compound  space group  functional  remark  formation energy [eV atom⁻¹]  measured
MoWO$_{5}$  Amm2  DFT (LDA)  -  -2.39  -
Hg$_{2}$Zn$_{5}$S$_{6}$Te  R3m  DFT (LDA)  -  -0.59  -
InGa$_{2}$AlSb$_{4}$  R3m  r2SCAN+rVV10  doubtful: it includes the strain energy of another functional's geometry  -0.19  -
ordered Si$_{0.5}$Ge$_{2.5}$Sb$_{4}$  Pm  DFT-PBE  doubtful: it includes the strain energy of another functional's geometry  0.28  -
Mg$_{3}$Ag  P6$_{3}$/mmc  DFT (r2SCAN)  doubtful: it includes the strain energy of another functional's geometry  -0.11  -
W2CoPt  Pmm2  PET-OMat-S (machine-learned potential)  -  -0.07  -
MoReS$_{4}$  P-6m2  DFT (LDA)  doubtful: it includes the strain energy of another functional's geometry  -0.78  -
Si2CGe  R3m  WC  doubtful: it includes the strain energy of another functional's geometry  0.34  -
Ta2Nb3N5  Immm  DFT-PBEsol  -  -1.18  -
C40 VSi2  P6222  optB86b-vdW  doubtful: it includes the strain energy of another functional's geometry  -0.46  formation enthalpy = -125.6 kJ/mol (hexagonal)
Al$_{2}$B$_{2}$N$_{3}$Sb  Amm2  DFT-PBE  -  -0.20  -
ZrTaSi$_{4}$  Pmma  DFT (LDA)  -  -0.54  -